Computed values

Sr₆SbP₃ [P2₁/m], holes by HSE06+SOC -> thermoelectric power (TEP) at 900 K with doping of 1e+18 per cubic centimetre 645 μV K⁻¹, thermoelectric power (TEP) at 900 K with doping of 1e+19 per cubic centimetre 449 μV K⁻¹, thermoelectric power (TEP) at 900 K with doping of 1e+20 per cubic centimetre 248 μV K⁻¹, thermoelectric power (TEP) at 900 K with doping of 1e+21 per cubic centimetre 26 μV K⁻¹
CaSb2O4 [C2/m], holes by HSE06+SOC -> thermoelectric power (TEP) at 900 K with doping of 1e+18 per cubic centimetre 698 μV K⁻¹, thermoelectric power (TEP) at 900 K with doping of 1e+19 per cubic centimetre 500 μV K⁻¹, thermoelectric power (TEP) at 900 K with doping of 1e+20 per cubic centimetre 305 μV K⁻¹, thermoelectric power (TEP) at 900 K with doping of 1e+21 per cubic centimetre 135 μV K⁻¹
Tb(HCO₂)₃ [R3m], electrons by r2SCAN+SOC -> thermoelectric power (TEP) at 900 K with doping of 1e+18 per cubic centimetre -734 μV K⁻¹, thermoelectric power (TEP) at 900 K with doping of 1e+19 per cubic centimetre -536 μV K⁻¹, thermoelectric power (TEP) at 900 K with doping of 1e+20 per cubic centimetre -339 μV K⁻¹, thermoelectric power (TEP) at 900 K with doping of 1e+21 per cubic centimetre -158 μV K⁻¹
Sr4BiAsO [I4mm], electrons by r2SCAN+SOC -> thermoelectric power (TEP) at 900 K with doping of 1e+18 per cubic centimetre -514 μV K⁻¹, thermoelectric power (TEP) at 900 K with doping of 1e+19 per cubic centimetre -324 μV K⁻¹, thermoelectric power (TEP) at 900 K with doping of 1e+20 per cubic centimetre -157 μV K⁻¹
spinel Sn3N4 [Fd-3m], electrons by r2SCAN+SOC (remark: The undoped crystal's own electrons and holes change the coefficient by 10 μV/K or more up to 10¹⁸ per cm³ at 900 K, and the second set's often at heavier doping and lower temperature too. Those values hang on the gap, and on giving electrons and holes the same relaxation time. r2SCAN usually makes a gap too narrow. HSE06 gives these bands a gap of 1.64 eV) -> thermoelectric power (TEP) at 900 K with doping of 1e+18 per cubic centimetre -344 μV K⁻¹, thermoelectric power (TEP) at 900 K with doping of 1e+19 per cubic centimetre -186 μV K⁻¹, thermoelectric power (TEP) at 900 K with doping of 1e+20 per cubic centimetre -63 μV K⁻¹
K₂B₁₂H₁₂ [Fm-3], holes by HSE06+SOC (remark: The holes are so heavy that they may hop rather than move in bands, which the calculation assumes) -> thermoelectric power (TEP) at 900 K with doping of 1e+18 per cubic centimetre 969 μV K⁻¹, thermoelectric power (TEP) at 900 K with doping of 1e+19 per cubic centimetre 770 μV K⁻¹, thermoelectric power (TEP) at 900 K with doping of 1e+20 per cubic centimetre 572 μV K⁻¹, thermoelectric power (TEP) at 900 K with doping of 1e+21 per cubic centimetre 374 μV K⁻¹
Na₂Sn(OH)₆ [R-3], holes by r2SCAN+SOC (remark: The holes are so heavy that they may hop rather than move in bands, which the calculation assumes) -> thermoelectric power (TEP) at 900 K with doping of 1e+18 per cubic centimetre 863 μV K⁻¹, thermoelectric power (TEP) at 900 K with doping of 1e+19 per cubic centimetre 665 μV K⁻¹, thermoelectric power (TEP) at 900 K with doping of 1e+20 per cubic centimetre 466 μV K⁻¹, thermoelectric power (TEP) at 900 K with doping of 1e+21 per cubic centimetre 267 μV K⁻¹
kesterite Cu₂ZnSnSe₄, holes by r2SCAN+SOC (remark: The undoped crystal's own electrons and holes change the coefficient by 10 μV/K or more up to 10¹⁹ per cm³ at 300 K, up to 10²⁰ at 600 K and up to 10²⁰ at 900 K, and the second set's often at heavier doping and lower temperature too. Those values, of which some even have their sign reversed, hang on the gap, and on giving electrons and holes the same relaxation time. r2SCAN usually makes a gap too narrow. HSE06 gives these bands a gap of 0.75 eV) -> thermoelectric power (TEP) at 900 K with doping of 1e+18 per cubic centimetre -69 μV K⁻¹, thermoelectric power (TEP) at 900 K with doping of 1e+19 per cubic centimetre -19 μV K⁻¹, thermoelectric power (TEP) at 900 K with doping of 1e+20 per cubic centimetre 246 μV K⁻¹, thermoelectric power (TEP) at 900 K with doping of 1e+21 per cubic centimetre 155 μV K⁻¹
SrTeS2 [C2/c], electrons by r2SCAN+SOC (remark: The undoped crystal's own electrons and holes change the coefficient by 10 μV/K or more up to 10¹⁸ per cm³ at 900 K, and the second set's often at heavier doping and lower temperature too. Those values hang on the gap, and on giving electrons and holes the same relaxation time. r2SCAN usually makes a gap too narrow. HSE06 gives these bands a gap of 1.45 eV) -> thermoelectric power (TEP) at 900 K with doping of 1e+18 per cubic centimetre -485 μV K⁻¹, thermoelectric power (TEP) at 900 K with doping of 1e+19 per cubic centimetre -443 μV K⁻¹, thermoelectric power (TEP) at 900 K with doping of 1e+20 per cubic centimetre -264 μV K⁻¹, thermoelectric power (TEP) at 900 K with doping of 1e+21 per cubic centimetre -130 μV K⁻¹
BaZr₂F₁₀ [C2/c], holes by r2SCAN+SOC (remark: The holes are so heavy that they may hop rather than move in bands, which the calculation assumes) -> thermoelectric power (TEP) at 900 K with doping of 1e+18 per cubic centimetre 892 μV K⁻¹, thermoelectric power (TEP) at 900 K with doping of 1e+19 per cubic centimetre 693 μV K⁻¹, thermoelectric power (TEP) at 900 K with doping of 1e+20 per cubic centimetre 495 μV K⁻¹, thermoelectric power (TEP) at 900 K with doping of 1e+21 per cubic centimetre 298 μV K⁻¹
β-quartz BeF₂, holes by HSE06+SOC (remark: The holes are so heavy that they may hop rather than move in bands, which the calculation assumes) -> thermoelectric power (TEP) at 900 K with doping of 1e+18 per cubic centimetre 915 μV K⁻¹, thermoelectric power (TEP) at 900 K with doping of 1e+19 per cubic centimetre 717 μV K⁻¹, thermoelectric power (TEP) at 900 K with doping of 1e+20 per cubic centimetre 519 μV K⁻¹, thermoelectric power (TEP) at 900 K with doping of 1e+21 per cubic centimetre 320 μV K⁻¹
Mg6CdZnO8 [P4/mmm], electrons by HSE06+SOC -> thermoelectric power (TEP) at 900 K with doping of 1e+18 per cubic centimetre -496 μV K⁻¹, thermoelectric power (TEP) at 900 K with doping of 1e+19 per cubic centimetre -300 μV K⁻¹, thermoelectric power (TEP) at 900 K with doping of 1e+20 per cubic centimetre -126 μV K⁻¹
CuSe₂Cl [P2₁/c], electrons by HSE06+SOC -> thermoelectric power (TEP) at 900 K with doping of 1e+18 per cubic centimetre -668 μV K⁻¹, thermoelectric power (TEP) at 900 K with doping of 1e+19 per cubic centimetre -471 μV K⁻¹, thermoelectric power (TEP) at 900 K with doping of 1e+20 per cubic centimetre -279 μV K⁻¹, thermoelectric power (TEP) at 900 K with doping of 1e+21 per cubic centimetre -118 μV K⁻¹
BaLaAgSe₃ [Cmcm], electrons by HSE06+SOC -> thermoelectric power (TEP) at 900 K with doping of 1e+18 per cubic centimetre -595 μV K⁻¹, thermoelectric power (TEP) at 900 K with doping of 1e+19 per cubic centimetre -398 μV K⁻¹, thermoelectric power (TEP) at 900 K with doping of 1e+20 per cubic centimetre -208 μV K⁻¹, thermoelectric power (TEP) at 900 K with doping of 1e+21 per cubic centimetre -69 μV K⁻¹
CsHSi2O5 [Pnma], electrons by HSE06+SOC -> thermoelectric power (TEP) at 900 K with doping of 1e+18 per cubic centimetre -547 μV K⁻¹, thermoelectric power (TEP) at 900 K with doping of 1e+19 per cubic centimetre -351 μV K⁻¹, thermoelectric power (TEP) at 900 K with doping of 1e+20 per cubic centimetre -167 μV K⁻¹
CaMg₂P₂ [P-3m1], electrons by r2SCAN+SOC -> thermoelectric power (TEP) at 900 K with doping of 1e+18 per cubic centimetre -686 μV K⁻¹, thermoelectric power (TEP) at 900 K with doping of 1e+19 per cubic centimetre -488 μV K⁻¹, thermoelectric power (TEP) at 900 K with doping of 1e+20 per cubic centimetre -292 μV K⁻¹, thermoelectric power (TEP) at 900 K with doping of 1e+21 per cubic centimetre -114 μV K⁻¹
SrAg₂SnS₄ [I222], electrons by HSE06+SOC -> thermoelectric power (TEP) at 900 K with doping of 1e+18 per cubic centimetre -486 μV K⁻¹, thermoelectric power (TEP) at 900 K with doping of 1e+19 per cubic centimetre -292 μV K⁻¹, thermoelectric power (TEP) at 900 K with doping of 1e+20 per cubic centimetre -121 μV K⁻¹
MgPSeS₂ [C2/m], holes by HSE06+SOC -> thermoelectric power (TEP) at 900 K with doping of 1e+18 per cubic centimetre 748 μV K⁻¹, thermoelectric power (TEP) at 900 K with doping of 1e+19 per cubic centimetre 550 μV K⁻¹, thermoelectric power (TEP) at 900 K with doping of 1e+20 per cubic centimetre 353 μV K⁻¹, thermoelectric power (TEP) at 900 K with doping of 1e+21 per cubic centimetre 164 μV K⁻¹
LaCuSe₂ [P2₁/c], holes by HSE06+SOC -> thermoelectric power (TEP) at 900 K with doping of 1e+18 per cubic centimetre 587 μV K⁻¹, thermoelectric power (TEP) at 900 K with doping of 1e+19 per cubic centimetre 391 μV K⁻¹, thermoelectric power (TEP) at 900 K with doping of 1e+20 per cubic centimetre 215 μV K⁻¹, thermoelectric power (TEP) at 900 K with doping of 1e+21 per cubic centimetre 98 μV K⁻¹
ZrTe5 [Cmcm], electrons by r2SCAN+SOC (remark: The undoped crystal's own electrons and holes change the coefficient by 10 μV/K or more up to 10¹⁹ per cm³ at 300 K, up to 10²⁰ at 600 K and up to 10²⁰ at 900 K, and the second set's often at heavier doping and lower temperature too. Those values hang on the gap, and on giving electrons and holes the same relaxation time. r2SCAN usually makes a gap too narrow. HSE06 gives these bands a gap of 0.07 eV) -> thermoelectric power (TEP) at 900 K with doping of 1e+18 per cubic centimetre -32 μV K⁻¹, thermoelectric power (TEP) at 900 K with doping of 1e+19 per cubic centimetre -45 μV K⁻¹, thermoelectric power (TEP) at 900 K with doping of 1e+20 per cubic centimetre -142 μV K⁻¹, thermoelectric power (TEP) at 900 K with doping of 1e+21 per cubic centimetre -120 μV K⁻¹
Bi₂OF₄ [C2/c], holes by r2SCAN+SOC -> thermoelectric power (TEP) at 900 K with doping of 1e+18 per cubic centimetre 802 μV K⁻¹, thermoelectric power (TEP) at 900 K with doping of 1e+19 per cubic centimetre 603 μV K⁻¹, thermoelectric power (TEP) at 900 K with doping of 1e+20 per cubic centimetre 405 μV K⁻¹, thermoelectric power (TEP) at 900 K with doping of 1e+21 per cubic centimetre 208 μV K⁻¹
Nb₂Co₂GaBi [I-42d], electrons by r2SCAN+SOC (remark: The undoped crystal's own electrons and holes change the coefficient by 10 μV/K or more up to 10¹⁹ per cm³ at 900 K, and the second set's often at heavier doping and lower temperature too. Those values hang on the gap, and on giving electrons and holes the same relaxation time. HSE06 gives these bands a gap of 1.25 eV) -> thermoelectric power (TEP) at 900 K with doping of 1e+18 per cubic centimetre -402 μV K⁻¹, thermoelectric power (TEP) at 900 K with doping of 1e+19 per cubic centimetre -587 μV K⁻¹, thermoelectric power (TEP) at 900 K with doping of 1e+20 per cubic centimetre -402 μV K⁻¹, thermoelectric power (TEP) at 900 K with doping of 1e+21 per cubic centimetre -210 μV K⁻¹
Ca2GeB2O7 [P-421m], electrons by HSE06+SOC -> thermoelectric power (TEP) at 900 K with doping of 1e+18 per cubic centimetre -570 μV K⁻¹, thermoelectric power (TEP) at 900 K with doping of 1e+19 per cubic centimetre -373 μV K⁻¹, thermoelectric power (TEP) at 900 K with doping of 1e+20 per cubic centimetre -187 μV K⁻¹, thermoelectric power (TEP) at 900 K with doping of 1e+21 per cubic centimetre -65 μV K⁻¹
BiPdSbO₆ [P-31c], holes by HSE06+SOC -> thermoelectric power (TEP) at 900 K with doping of 1e+18 per cubic centimetre 682 μV K⁻¹, thermoelectric power (TEP) at 900 K with doping of 1e+19 per cubic centimetre 485 μV K⁻¹, thermoelectric power (TEP) at 900 K with doping of 1e+20 per cubic centimetre 301 μV K⁻¹, thermoelectric power (TEP) at 900 K with doping of 1e+21 per cubic centimetre 145 μV K⁻¹
TmBi₂O₄Cl [P4/mmm], holes by r2SCAN+SOC -> thermoelectric power (TEP) at 900 K with doping of 1e+18 per cubic centimetre 760 μV K⁻¹, thermoelectric power (TEP) at 900 K with doping of 1e+19 per cubic centimetre 562 μV K⁻¹, thermoelectric power (TEP) at 900 K with doping of 1e+20 per cubic centimetre 366 μV K⁻¹, thermoelectric power (TEP) at 900 K with doping of 1e+21 per cubic centimetre 186 μV K⁻¹
Ruddlesden–Popper La₂Ag₂Ti₃O₁₀, electrons by r2SCAN+SOC -> thermoelectric power (TEP) at 900 K with doping of 1e+18 per cubic centimetre -580 μV K⁻¹, thermoelectric power (TEP) at 900 K with doping of 1e+19 per cubic centimetre -383 μV K⁻¹, thermoelectric power (TEP) at 900 K with doping of 1e+20 per cubic centimetre -193 μV K⁻¹, thermoelectric power (TEP) at 900 K with doping of 1e+21 per cubic centimetre -95 μV K⁻¹
GaVO₄ [C2/m], holes by HSE06+SOC -> thermoelectric power (TEP) at 900 K with doping of 1e+18 per cubic centimetre 838 μV K⁻¹, thermoelectric power (TEP) at 900 K with doping of 1e+19 per cubic centimetre 640 μV K⁻¹, thermoelectric power (TEP) at 900 K with doping of 1e+20 per cubic centimetre 442 μV K⁻¹, thermoelectric power (TEP) at 900 K with doping of 1e+21 per cubic centimetre 245 μV K⁻¹
TiTeSe₄ [Imma], holes by HSE06+SOC -> thermoelectric power (TEP) at 900 K with doping of 1e+18 per cubic centimetre 181 μV K⁻¹, thermoelectric power (TEP) at 900 K with doping of 1e+19 per cubic centimetre 245 μV K⁻¹, thermoelectric power (TEP) at 900 K with doping of 1e+20 per cubic centimetre 161 μV K⁻¹
YScWO6 [P-31c], electrons by r2SCAN+SOC -> thermoelectric power (TEP) at 900 K with doping of 1e+18 per cubic centimetre -825 μV K⁻¹, thermoelectric power (TEP) at 900 K with doping of 1e+19 per cubic centimetre -627 μV K⁻¹, thermoelectric power (TEP) at 900 K with doping of 1e+20 per cubic centimetre -429 μV K⁻¹, thermoelectric power (TEP) at 900 K with doping of 1e+21 per cubic centimetre -231 μV K⁻¹
β1-K₂ThF₆, holes by r2SCAN+SOC (remark: The holes are so heavy that they may hop rather than move in bands, which the calculation assumes) -> thermoelectric power (TEP) at 900 K with doping of 1e+18 per cubic centimetre 897 μV K⁻¹, thermoelectric power (TEP) at 900 K with doping of 1e+19 per cubic centimetre 699 μV K⁻¹, thermoelectric power (TEP) at 900 K with doping of 1e+20 per cubic centimetre 501 μV K⁻¹, thermoelectric power (TEP) at 900 K with doping of 1e+21 per cubic centimetre 304 μV K⁻¹
Mg₃Nb₆O₁₁ [P-3m1], holes by HSE06+SOC -> thermoelectric power (TEP) at 900 K with doping of 1e+18 per cubic centimetre 577 μV K⁻¹, thermoelectric power (TEP) at 900 K with doping of 1e+19 per cubic centimetre 588 μV K⁻¹, thermoelectric power (TEP) at 900 K with doping of 1e+20 per cubic centimetre 394 μV K⁻¹, thermoelectric power (TEP) at 900 K with doping of 1e+21 per cubic centimetre 205 μV K⁻¹
MgF2 [Pa-3], holes by r2SCAN+SOC (remark: The holes are so heavy that they may hop rather than move in bands, which the calculation assumes) -> thermoelectric power (TEP) at 900 K with doping of 1e+18 per cubic centimetre 932 μV K⁻¹, thermoelectric power (TEP) at 900 K with doping of 1e+19 per cubic centimetre 734 μV K⁻¹, thermoelectric power (TEP) at 900 K with doping of 1e+20 per cubic centimetre 536 μV K⁻¹, thermoelectric power (TEP) at 900 K with doping of 1e+21 per cubic centimetre 337 μV K⁻¹